Calculated properties

Tl substituting for Al in La5Ag4Al (P4/mmm) (1 in 4) was studied in r2SCAN, where its lattice constant a equals 3.798 Å, its lattice constant c equals 19.35 Å, its mean distance from the doped site to its 8 nearest neighbours equals 3.393 Å and its change in volume per atom equals 0.652 %.
Within r2SCAN, aluminum-site tin (site 3 of 3) in tetragonal Al<sub>5</sub>Sc<sub>4</sub>Ba (P4/mmm) (on 1 of 20 sublattice sites) is found to have a lattice constant a of 3.515 Å, a lattice constant c of 17.73 Å, a mean distance from the doped site to its 14 nearest neighbours of 3.184 Å and a change in volume per atom of 0.956 %.
Within r2SCAN, copper-site gallium in orthorhombic Sn<sub>3</sub>Cu<sub>2</sub>AuPd<sub>6</sub> (Pmmm) (x_Ga = 12.5%) is found to have a lattice constant a of 3.785 Å, a lattice constant b of 4.130 Å, a lattice constant c of 12.26 Å, a mean distance from the doped site to its 12 nearest neighbours of 2.806 Å and a change in volume per atom of 0.773 %.
Within r2SCAN, triclinic Al<sub>7</sub>Ag<sub>4</sub> (P1) is found to have a lattice constant a of 3.995 Å, a lattice constant b of 6.460 Å and a lattice constant c of 7.462 Å.